Within r²SCAN-L, neutral antisite tellurium on the tungsten sublattice (TeW) (12-fold site) in a sheet of WSTe (calculated in a cell of 36 atoms) is found to have an electron affinity (EA) of 4.48 eV. Within DFT (PBEsol), the (11-20) surface of InBP2 (R3m) (9.1 Å film) is found to have an electron affinity (EA) of 4.39 eV. Within r²SCAN+D3(BJ)-ATM, a (11-20)-oriented surface of Y3ScC2Se2 (#156) (5.5 Å thick layer) is found to have an electron affinity (EA) of 3.15 eV. Within HSEsol, a (110)-oriented surface of Sn4GeTe5 (#79) (13.9 Å thick layer) (remark: doubtful: the k-mesh, or the interpolation on it, may be too coarse) is found to have an electron affinity (EA) of 3.52 eV. A (110)-oriented film of In2PSb (slab thickness of about 9 Å) was studied in DFT (PBEsol), where its electron affinity (EA) equals 3.91 eV. Within r²SCAN+D3(BJ), a (100)-oriented surface of CsRbBr2F2 (#107) (6.2 Å thick layer) is found to have an electron affinity (EA) of 3.62 eV. Within HSE06 hybrid DFT, a (010)-oriented film of strontium tungsten oxide SrWO4 (slab thickness of about 12 Å, surface indexed in the ordered cell) is found to have an electron affinity (EA) of 2.57 eV. Within PBEsol+D3(BJ), a (100)-oriented surface of potassium silver selenide KAgSe (#129) (13.3 Å thick layer) is found to have an electron affinity (EA) of 2.80 eV.